Computed values

In experiments on Sn (I41/amd), the mean surface energy is 0.673 J/m² (at melting point, in vacuum, zero creep). According to LDA, the (110) surface of β-Sn [I41/amd] (6.2 Å film) (remark: doubtful: it includes the strain energy of another functional's geometry) has a surface energy γ of 0.8 J m⁻².

According to GGA-PBEsol, a (11-20) slab of BrKO<sub>3</sub> [R3m, No. 160] (thickness t = 14.8 Å) has a surface energy γ of 0.2 J m⁻².

At the GGA-PBEsol level, a (11-20) slab of GeSi<sub>2</sub>Sn [P3m1, No. 156] (4.1 Å thick hydrogen-passivated film) shows an electron affinity χ of 3.0 eV.

According to GGA-PBE, a neutral vacancy on the Se sublattice in a sheet of Ge<sub>2</sub>SSe (32-atom simulation cell, with respect to the elemental phases) has a ΔE<sub>f</sub> of 2.0 eV.

At the LDA level, a substitutional P impurity at the Si site in hexagonal MoSi<sub>2</sub> (5.56% P doping) shows a theoretical electronic gap between occupied and empty levels of 0.000 eV.

At the mBJ level, BaSi6N8O [Imm2] shows a theoretical widest DOS gap near the Fermi level E<sub>F</sub> of 5.472 eV and a theoretical electronic gap between occupied and empty levels of 5.472 eV.

In the lab, O2Si (amorphous) shows an ionisation energy of 9.4 eV. At the revPBE level, a (100) slab of stishovite (O<sub>2</sub>Si) [P4<sub>2</sub>/mnm, No. 136] (thickness t = 10.5 Å) shows an ionization potential (IP) of 8.3 eV.

According to HSEsol, a neutral Zn-on-Mg antisite (site 2 of 3) in magnesium zinc oxide (Mg<sub>5</sub>ZnO<sub>6</sub>) [Cmmm, No. 65] (supercell size: 24 atoms) has a theoretical widest DOS gap near the Fermi level E<sub>F</sub> of 4.379 eV and a theoretical electronic gap between occupied and empty levels of 4.379 eV.

At the r²SCAN level, As substituting for S (next to 2 Mo and 1 Re) in MoReS2Te2 [Imm2] (12.5% As) (remark: doubtful: the average over energy may be far from the value at the Fermi level itself, and can even change the other way) shows a DOS near E<sub>F</sub> (about ±0.4 eV) of 0.453 states/eV per atom.

According to PBE+D3, S<sub>2</sub>Si [P2<sub>1</sub>/c, No. 14] has a harmonic mean of the directional hole effective masses of 1.379 m0.

According to PET-OMat-S (machine-learned potential), a neutral N vacancy (next to 3 Al and 1 In) in InAlN2 [R3m] (28-atom cell, from the pure elements) has a ΔE<sub>f</sub> of 2.9 eV.

According to GGA-PBEsol, a substitutional Fe impurity at the Ga site (next to 3 As and 1 P) in As<sub>2</sub>Ga<sub>6</sub>P<sub>3</sub>Sb [P3m1, No. 156] (16.7% Fe doping) (remark: doubtful: the moment doesn't fit the electron count, so bands are partly filled on this k-mesh) has a net spin magnetization integrated over the cell of 3.108 μ_B and a largest atomic spin magnetic moment of 2.747 μ_B.

At the PET-MAD-S 1.6 (machine-learned potential) level, neutral He at an interstitial site in CGe<sub>5</sub> [P3m1, No. 156] (supercell of 24 atoms, under germanium-rich conditions) shows a ΔE<sub>f</sub> of 0.9 eV.

According to GGA-PBEsol, a (110) slab of AsMg<sub>2</sub>Na<sub>2</sub>Sb [Pmma, No. 51] (thickness t = 9.0 Å) has a theoretical electronic band gap of 0.9 eV.

According to HSE, a thin (110)-oriented layer of barium yttrium niobium oxide (Ba<sub>2</sub>YNbO<sub>6</sub>) (film thickness ~9 Å) has an electron affinity χ of 2.7 eV.

According to PET-OMat-S (machine-learned potential), zinc cadmium telluride (ZnCdTe<sub>2</sub>) [P-4m2, No. 115] has a Debye temperature derived from elastic moduli of 183.8 K.